Computed values

Mn1 Re4 V3 (space group Im-3m, #229) by DFT-r2SCAN → computed band gap E_g 0.0 eV
Ir2CoSb (space group I4/mmm) by DFT-r2SCAN → computed band gap E_g 0.0 eV